Simulation summary

compound & space group & system & method & remark & result \\
\hline
trigonal Al₃RhCo₂ & P-3m1 & - & PBE & doubtful & density of states within about 0.4 eV of the Fermi level 0.410 states/eV per atom \\
delafossite InCuO₂ & - & at a pressure of 9 GPa & PBE & - & calculated band gap 0.60 eV \\